Calculated properties

AgNb2Cl12 (space group P-1) by DFT-LDA → formation energy -1.42 eV/atom
WVTe4 (space group P-6m2) by optB86b-vdW → magnetic moment 0.15 μB/atom
Mo2Nb3TaC3 (space group P3m1) by r2SCAN meta-GGA → resistivity from phonons at 300 K (in the basal plane) 25.25 μΩ cm, resistivity from phonons at 300 K (along c) 23.34 μΩ cm, electron-phonon coupling constant λ 0.374, electrons' mean free path at 300 K 7.059 nm
YPdAuAg (space group I-4m2) by r2SCAN meta-GGA → resistivity from phonons at 300 K (in the basal plane) 15.95 μΩ cm, resistivity from phonons at 300 K (along c) 20.48 μΩ cm, electron-phonon coupling constant λ 0.342, electrons' mean free path at 300 K 10.79 nm
GaAu2Sb (space group R3m) by MACE-MPA-0 (machine-learned potential) → lowest optical phonon at the zone centre (negative if imaginary) 49.63 cm⁻¹
Pb3MgS2Se2 (space group R3m) by HSE06 hybrid DFT → formation energy -0.77 eV/atom
GaInZnS4 (space group I-4) by DD-RSH-CAM → theoretical smallest direct gap 3.314 eV
LaPtNi (space group Imma) by BLYP → density of states within about 0.2 eV of the Fermi level 0.525 states/eV per atom
γ-molybdenum monocarbide (space group P-6m2), (0001)-plane biaxial strain: +2% by r2SCAN+rVV10 → density of states within about 0.2 eV of the Fermi level 0.209 states/eV per atom, mean Fermi velocity 5.686 10⁵ m/s, energy relative to the unstrained cell 19.60 meV/atom, mean in-plane stress, positive in tension 14.78 GPa
Sn3Mn4Mg4Ge (space group I4mm) by DFT (PBEsol) → magnetic moment 0.72 μB/atom
Hf3Si2 (space group P4/mbm), (110)-plane biaxial strain: -1% by HSE03 → density of states within about 0.2 eV of the Fermi level 0.557 states/eV per atom, energy relative to the unstrained cell 3.376 meV/atom, mean in-plane stress, positive in tension -3.013 GPa
TiK2TeO6 (space group Fm-3m) by SevenNet-0 (machine-learned potential) → lowest optical phonon at the zone centre (negative if imaginary) 150.3 cm⁻¹
Pt3TeSe5 (space group R3) by rVV10 → lowest optical phonon at the zone centre (negative if imaginary) 87.31 cm⁻¹
AlInP2 (space group P3m1), at 1 GPa by PET-OMat-S+D3(BJ) (machine-learned potential) → lowest optical phonon at the zone centre (negative if imaginary) 68.89 cm⁻¹, mean lattice thermal conductivity at 300 K 33.83 W/(m K), lattice thermal conductivity across the c axis at 300 K 37.71 W/(m K), lattice thermal conductivity along the c axis at 300 K 26.05 W/(m K), mean lattice thermal conductivity at 300 K with a single isotope of each element 33.93 W/(m K)
VLi3S3Se (space group R3m) by HSEsol → volume 26.2 Å³/atom
Sb4Te4SeS (space group P2/m) by HISS → theoretical band gap 0.54 eV
NbTa4HfC6 (space group P3m1) by HSE06 hybrid DFT → theoretical band gap 0.00 eV
ZnS2C2O6F6 (space group R-3) by r2SCAN+D4 → theoretical band gap 6.64 eV
HfPb6O8 (space group Fm-3m) by HSE06 hybrid DFT → lowest optical phonon at the zone centre (negative if imaginary) -241.3 cm⁻¹
SnMnSr2O6 (space group I4/m), (001) biaxial strain, ε∥ = +2.4%, ε⊥ = 0 by HSE06 hybrid DFT (remark: without LO-TO splitting) → highest zone-center phonon 751 cm-1
PbYAgS2Se (space group Cmcm) by r2SCAN meta-GGA → electron effective mass 0.46 m_e
Ga2SbBi (space group P-4m2), on the lattice of In2SbBi by DFT-LDA → density of states within about 0.2 eV of the Fermi level 0.111 states/eV per atom
3R-tantalum(IV) selenide, at 6 GPa by HSE06+D3(BJ) → lowest optical phonon at the zone centre (negative if imaginary) 161.6 cm⁻¹
MgCuZnCdSe4 (space group I-4), at 2 GPa by r2SCAN+D4 → volume 23.4 Å³/atom